Formula & System & Theory & Remark & Shortest bond from adsorbate Hf to surface Co [Å] \\
\hline
HfI4 adsorbed on bare CoSi2(111), ending in a Si-Co-Si trilayer & coverage 0.91 per nm², intact & rev-vdW-DF2 & at best metastable, as a reacted form is lower in r2SCAN+rVV10 & 2.55 \\
HfCl$_4$ adsorbed on the clean Co(0001) surface & associative (non-dissociative) adsorption at 1.19 nm⁻² & vdW-DF2 & - & 2.43 \\